Computed values

When the reaction SnCl4(g) + H* → SnCl3* + HCl(g) (exchange with a surface group; the two bonds swap partners) at a surface Ge atom next to Si on H-covered Si(001)-2×1 (2.36 nm² cell) is calculated with transition-state theory on rev-vdW-DF2//r2SCAN+rVV10 (remark: not checked against measurements; a lower path may exist), the log₁₀ of the rate of crossing the barrier from the gas, per free site, in s⁻¹, at p = 1 Torr and T = 400 °C is -3.7, the log₁₀ of the rate of crossing the barrier from the gas, per free site, in s⁻¹, at p = 1 Torr and T = 600 °C is -2.3, the log₁₀ of the rate of crossing the barrier from the gas, per free site, in s⁻¹, at p = 1 Torr and T = 800 °C is -1.3, the log₁₀ of the rate of crossing the barrier from the gas, per free site, in s⁻¹, at p = 1 Torr and T = 1000 °C is -0.7, the log10 of the rate constant in s⁻¹ from the adsorbed state at 400 °C is 5.2 and the log10 of the rate constant in s⁻¹ from the adsorbed state at 600 °C is 7.0.
When the etch step (*Si)2(*SiF)Si• + HCl(g) → (*Si)2(*SiF)SiCl + H(g) (the dangling bond taking Cl from HCl) on Si(100)(2×1) with two F atoms per dimer (one on each Si) (simulation cell of 1.18 nm²) is calculated with transition-state theory on HSE06-D3(BJ)//r2SCAN+rVV10 with a CCSD(T) cluster correction (remark: this method missed its lab check on barriers; semilocal DFT tends to lower or remove radicals' barriers), the base-10 logarithm of the reaction rate in s⁻¹ per unoccupied site, starting from the gaseous reactant at 1 Torr and 25 °C is -9.9, the base-10 logarithm of the reaction rate in s⁻¹ per unoccupied site, starting from the gaseous reactant at 1 Torr and 250 °C is -3.9, the base-10 logarithm of the reaction rate in s⁻¹ per unoccupied site, starting from the gaseous reactant at 1 Torr and 600 °C is -0.5, the log10 of the rate constant in s⁻¹ for reaction from the adsorbed state at 25 °C is -4.3 and the log10 of the rate constant in s⁻¹ for reaction from the adsorbed state at 250 °C is 3.3.
When the reaction SiH4(g) → SiH3* + H* (dissociative adsorption) at the two atoms of one dimer (bare Ge and bare Ge) on clean Ge(001)-2×1, strained by −1.5% in its plane (2.48 nm² cell) is calculated with transition-state theory on rev-vdW-DF2//r2SCAN+rVV10 (remark: r2SCAN+rVV10 missed its lab check on barriers), the log₁₀ of the rate of crossing the barrier from the gas, per free site, in s⁻¹, at p = 1 Torr and T = 300 °C is -0.9, the log₁₀ of the rate of crossing the barrier from the gas, per free site, in s⁻¹, at p = 1 Torr and T = 400 °C is -0.2, the log₁₀ of the rate of crossing the barrier from the gas, per free site, in s⁻¹, at p = 1 Torr and T = 500 °C is 0.3, the log10 of the rate constant in s⁻¹ from the adsorbed state at 300 °C is 6.5, the log10 of the rate constant in s⁻¹ from the adsorbed state at 400 °C is 7.4 and the log10 of the rate constant in s⁻¹ from the adsorbed state at 500 °C is 8.0.
When the reaction O-SiCl3* + NH3 → O-SiCl2(NH2)* + HCl (co-reactant's ligand exchange; following O-H* + SiCl4 → O-SiCl3* + HCl; the grafted Si is bonded to one O of the surface) on α-cristobalite SiO2(101) terminated by 4.9 non-geminal single silanol groups per nm² (A = 1.63 nm² per surface cell) is calculated with transition-state theory on ωB97M-V//r2SCAN+rVV10 with a CCSD(T) cluster correction (remark: r2SCAN+rVV10 missed its lab check on barriers; the products lie above the transition state), the log₁₀ of the rate of crossing the barrier from the gas, per free site, in s⁻¹, at p = 1 Torr and T = 100 °C is 3.2, the log₁₀ of the rate of crossing the barrier from the gas, per free site, in s⁻¹, at p = 1 Torr and T = 200 °C is 3.1, the log₁₀ of the rate of crossing the barrier from the gas, per free site, in s⁻¹, at p = 1 Torr and T = 300 °C is 3.1, the log₁₀ of the rate of crossing the barrier from the gas, per free site, in s⁻¹, at p = 1 Torr and T = 400 °C is 3.2, the log10 of the rate constant in s⁻¹ from the adsorbed state at 100 °C is 5.6 and the log10 of the rate constant in s⁻¹ from the adsorbed state at 200 °C is 7.2.
We ran transition-state theory on ωB97M-V//r2SCAN+rVV10 on the reaction PH3(g) + H* → PH2* + H2(g) (exchange with a surface group; the two bonds swap partners) at a surface Si atom on H/Si(001)-(2×1) with one subsurface C atom under the active site (A = 2.36 nm² per surface cell) (remark: not checked against measurements) and found that its log₁₀ of the rate of crossing the barrier from the gas, per free site, in s⁻¹, at p = 1 Torr and T = 400 °C is -13.4, its log₁₀ of the rate of crossing the barrier from the gas, per free site, in s⁻¹, at p = 1 Torr and T = 600 °C is -9.6, its log₁₀ of the rate of crossing the barrier from the gas, per free site, in s⁻¹, at p = 1 Torr and T = 800 °C is -7.2, its log₁₀ of the rate of crossing the barrier from the gas, per free site, in s⁻¹, at p = 1 Torr and T = 1000 °C is -5.5 and its log10 of the rate constant in s⁻¹ from the adsorbed state at 400 °C is -5.9.
When the ligand transfer F* + Si(CH3)4 → CH3* + SiF(CH3)3, which hands CH3 to a top Hf atom (originally bonded to 5 F and 3 O) on F-terminated m-HfO2(-111) (18.3 F nm⁻²) (surface area of 1.31 nm² per cell) is calculated with transition-state theory on ωB97M-V//r2SCAN+rVV10 (remark: r2SCAN+rVV10 missed its lab check on barriers; a higher saddle may lie on the way; other bonds change too; the products lie above the transition state; the starting site has a lower form; the surface is metastable, as it has a lower form), the log10 of the rate per vacant site in s⁻¹ for barrier crossing from the gas phase, 1 Torr and 150 °C is -12.6, the log10 of the rate per vacant site in s⁻¹ for barrier crossing from the gas phase, 1 Torr and 250 °C is -10.1, the log10 of the rate per vacant site in s⁻¹ for barrier crossing from the gas phase, 1 Torr and 350 °C is -8.3, the log10 of the rate constant (s⁻¹) from the adsorbed state at 150 °C is -6.4, the log10 of the rate constant (s⁻¹) from the adsorbed state at 250 °C is -3.1 and the log10 of the rate constant (s⁻¹) from the adsorbed state at 350 °C is -0.8.
When the ligand transfer O* + SOCl2 → O-SOCl* + Cl*, which hands Cl to a top Mo atom (originally bonded to 6 O) on clean α-MoO3(010) (surface area of 1.29 nm² per cell) is calculated with transition-state theory on HSE06-D3(BJ)//r2SCAN+rVV10 (remark: not checked against measurements; a lower path may exist; the slab may be too thin), the log10 of the rate per vacant site in s⁻¹ for barrier crossing from the gas phase, 1 Torr and 150 °C is -22.6, the log10 of the rate per vacant site in s⁻¹ for barrier crossing from the gas phase, 1 Torr and 250 °C is -18.2, the log10 of the rate per vacant site in s⁻¹ for barrier crossing from the gas phase, 1 Torr and 350 °C is -15.2, the log10 of the rate constant (s⁻¹) from the adsorbed state at 150 °C is -14.4, the log10 of the rate constant (s⁻¹) from the adsorbed state at 250 °C is -9.5 and the log10 of the rate constant (s⁻¹) from the adsorbed state at 350 °C is -6.1.
We ran transition-state theory on ωB97M-V//r2SCAN+rVV10 on the reaction NH2* + H2S → SH* + NH3 (surface group's replacement) on β-Si3N4(10-10) with 4.5 NH2 and 4.5 NH per nm² (1.32 nm² cell) (remark: not checked against measurements) and found that its log₁₀ of the rate of crossing the barrier from the gas, per free site, in s⁻¹, at p = 1 Torr and T = 100 °C is -7.8, its log₁₀ of the rate of crossing the barrier from the gas, per free site, in s⁻¹, at p = 1 Torr and T = 200 °C is -5.9, its log₁₀ of the rate of crossing the barrier from the gas, per free site, in s⁻¹, at p = 1 Torr and T = 300 °C is -4.6, its log₁₀ of the rate of crossing the barrier from the gas, per free site, in s⁻¹, at p = 1 Torr and T = 400 °C is -3.6, its log10[k(100 °C)/s⁻¹], starting from an intermediate is -0.9 and its log10[k(200 °C)/s⁻¹], starting from an intermediate is 1.8.
When the reaction PH3(g) → PH2* + H* (dissociative adsorption; PH2 goes to the Ge atom and H to the Sn atom) at the two atoms of one dimer (bare Ge and bare Sn) on Ge(001)-(2×1):H surface, apart from the reacting sites (A = 2.56 nm² per surface cell) is calculated with transition-state theory on rev-vdW-DF2//r2SCAN+rVV10 (remark: r2SCAN+rVV10 missed its lab check on barriers), the log₁₀ of the rate of crossing the barrier from the gas, per free site, in s⁻¹, at p = 1 Torr and T = 300 °C is 0.4, the log₁₀ of the rate of crossing the barrier from the gas, per free site, in s⁻¹, at p = 1 Torr and T = 400 °C is 0.7, the log₁₀ of the rate of crossing the barrier from the gas, per free site, in s⁻¹, at p = 1 Torr and T = 500 °C is 0.9, the log10 of the rate constant in s⁻¹ from the adsorbed state at 300 °C is 4.0, the log10 of the rate constant in s⁻¹ from the adsorbed state at 400 °C is 5.2 and the log10 of the rate constant in s⁻¹ from the adsorbed state at 500 °C is 6.1.
We ran transition-state theory on r2SCAN+rVV10 on the reaction GeH4(g) → GeH3* + H* (dissociative adsorption; GeH3 goes to the N atom and H to the Ga atom) at two bonded surface atoms (bare Ga and bare N) on GaN(10-10) surface without adsorbates (A = 1.32 nm² per surface cell) (remark: this method missed its lab check on barriers) and found that its log₁₀ of the rate of crossing the barrier from the gas, per free site, in s⁻¹, at p = 1 Torr and T = 700 °C is 2.6, its log₁₀ of the rate of crossing the barrier from the gas, per free site, in s⁻¹, at p = 1 Torr and T = 900 °C is 2.6, its log₁₀ of the rate of crossing the barrier from the gas, per free site, in s⁻¹, at p = 1 Torr and T = 1100 °C is 2.7, its log10 of the rate constant in s⁻¹ from the adsorbed state at 700 °C is 9.6, its log10 of the rate constant in s⁻¹ from the adsorbed state at 900 °C is 9.9 and its log10 of the rate constant in s⁻¹ from the adsorbed state at 1100 °C is 10.2.